r²SCAN gives Os₄Sc₃Pa (111) [P4/mmm] a specific surface energy of 2.21 J m⁻².
r2SCAN+rVV10 predicts that Sn₃CuBa₂ (010) [Fmmm] has a specific surface energy of 0.89 J m⁻².
r²SCAN gives Co₃Fe₂Ge (0001) [P3̄m1] a specific surface energy of 2.20 J m⁻².
r2SCAN+rVV10 predicts that Nb₂O₁₄S₃ (001) [Pna2₁] has a specific surface energy of 0.34 J m⁻².
r²SCAN gives the (100) surface of ScAgAl2 [P4/mmm] a specific surface energy of 1.34 J m⁻².
r²SCAN gives In₂Ba₂Se₅ (100) [Pbca] a specific surface energy of 0.37 J m⁻².
r2SCAN+rVV10 predicts that the (310) surface of hemimorphite (Zn₄Si₂O₇(OH)₂·H₂O) (remark: perhaps lowered by a distortion) has a specific surface energy of 0.85 J m⁻².
r²SCAN gives Sn₇Ni₃ (110) [Im3̄m] (spin polarisation off) a specific surface energy of 0.40 J m⁻².
r²SCAN predicts that Cs₃BP₂ (110) [C2/c] has a specific surface energy of 0.20 J m⁻².
r²SCAN predicts that beta-NaFeO2-type SnMgN₂ (110) (remark: may be polar) has a specific surface energy of 1.84 J m⁻².
r²SCAN gives the (10-11) surface of Zn3ScAlO6 [R3m] a specific surface energy of 1.23 J m⁻².
r²SCAN predicts that In₄AuNi (201) [P4/mmm] (spin polarisation off) has a specific surface energy of 0.89 J m⁻².